Computed values

crystal; space group; theory; remark; hole eff. mass (directional harmonic avg.) [m_0]
NbOsBi; F-43m; GGA-PBEsol; doubtful: the gap is so narrow that the bands may be inverted; 0.516